Simulation summary

Task: estimate the r²SCAN+rVV10 result for a C atom (bonded to 2 C and N) of intact adsorbed aniline on bare monoclinic ZrO2(-111) (coverage 0.75 per nm²).
Answer: carbon–carbon bond length 1.40 Å, interatomic distance between bonded C and N atoms 1.43 Å and height above the topmost non-hydrogen atom of the adsorbate-free surface 1.6 Å

Task: estimate the r²SCAN+rVV10 result for a C atom (bonded to 3 C and Ga; one of 3 alike) of gaseous tris(tert-butyl)gallium (Ga(tBu)3) (molecule in vacuo).
Answer: carbon–carbon bond length 1.53 Å and interatomic distance between bonded C and Ga atoms 2.02 Å

Q: What does r²SCAN give for the C$_{\mathrm{i}}$–C$_{\mathrm{i}}$ center in 4H-SiC (polytype 4H, total charge Q = 0, local symmetry Cs)?
A: The carbon–carbon bond distance (shortest in the defect centre) is 1.354 Å and the total spin magnetic moment is 0 Bohr magnetons.

Q: What does r²SCAN+rVV10 give for a C atom (in a molecule with no bond to the surface; bonded to 2 C and N) of intact adsorbed aniline on silanol-terminated SiO$_2$ (α-cristobalite, (101) face) with 4.9 single ≡Si–OH sites per nm² (at a coverage of 0.61/nm²)?
A: The carbon–carbon bond length is 1.40 Å, the interatomic distance between bonded C and N atoms is 1.40 Å and the height above the topmost non-hydrogen atom of the adsorbate-free surface is 1.9 Å.

Task: estimate the r²SCAN+rVV10 result for a C atom (in C8H11O2Si; bonded to 2 C and Si) of the adsorbed product of the step O-H* + SiPh(OMe)3 → O-SiPh(OMe)2* + MeOH on monoclinic HfO$_2$(-111) hydroxylated to 2.3 bridged and 2.3 terminal OH groups/nm² (at a coverage of 0.76/nm²) (remark: the product may have lower forms).
Answer: carbon–carbon bond length 1.40 Å, interatomic distance between bonded C and Si atoms 1.89 Å and height above the topmost non-hydrogen atom of the adsorbate-free surface 2.3 Å

Task: estimate the HSE06 at r²SCAN's lattice result for the C$_{\mathrm{O}}$–C$_{\mathrm{O}}$ center in beta-Ga$_2$O$_3$ (charge -1, at a 3-fold site of O, Ci but nearly C2h symmetry).
Answer: C–C bond length at the defect 1.464 Å

Task: estimate the r²SCAN result for the C$_{\mathrm{N}}$–C$_{\mathrm{Si}}$ center in beta-Si$_3$N$_4$ (q = -3, point group C1) (remark: further local modes may be missing).
Answer: C–C bond length at the defect 1.373 Å and total spin magnetic moment 0 Bohr magnetons

Q: What does PBEsol at r²SCAN's lattice give for the C$_{\mathrm{O}}$–C$_{\mathrm{O}}$ center in HfZrO$_4$ (Pc, No. 7) (C1-symmetry defect of charge +2 at a 3-fold coordinated oxygen site, polar orthorhombic structure with alternating (001) layers of hafnium and zirconium)?
A: The C–C bond length at the defect is 1.262 Å.

Q: What does PBEsol at r²SCAN's lattice give for C on O's site next to C on O's site in bixbyite In2O3 (Ia-3) (charge +2, C2 symmetry)?
A: The C–C bond length at the defect is 1.267 Å.

Q: What does r²SCAN+rVV10 give for a C atom (in C8H11O2Si; bonded to 2 C and Si) of the adsorbed product of the step O-H* + SiPh(OMe)3 → O-SiPh(OMe)2* + MeOH on hydroxylated α-Al2O3(0001), with 15.3 bridging OH per nm² (coverage 0.73 per nm²) (remark: the product may have lower forms)?
A: The carbon–carbon bond length is 1.40 Å, the interatomic distance between bonded C and Si atoms is 1.87 Å and the height above the topmost non-hydrogen atom of the adsorbate-free surface is 2.6 Å.

Q: What does r²SCAN give for the Si$_{\mathrm{C}}$–C$_{\mathrm{i}}$ center in diamond (C) (Cs-symmetric defect, net charge -2)?
A: The carbon–carbon bond distance (shortest in the defect centre) is 1.321 Å and the total spin magnetic moment is 0 Bohr magnetons.

Q: What does r²SCAN+rVV10 give for a C atom (bonded to 2 C and Si) of gaseous trimethoxy(phenyl)silane (SiPh(OMe)3) (molecule in vacuo)?
A: The carbon–carbon bond length is 1.40 Å and the interatomic distance between bonded C and Si atoms is 1.85 Å.

Q: What does r²SCAN+rVV10 give for a C atom (in C8H11O2Si; bonded to 2 C and Si) of the adsorbed product of the step Si-H* + SiPh(OMe)3 → Si-SiPh(OMe)2* + MeOH on Si(100)-(2×1), with one H on each dimer atom (coverage 0.85 per nm²) (remark: the product may have lower forms)?
A: The carbon–carbon bond length is 1.40 Å, the interatomic distance between bonded C and Si atoms is 1.86 Å and the height above the topmost non-hydrogen atom of the adsorbate-free surface is 3.4 Å.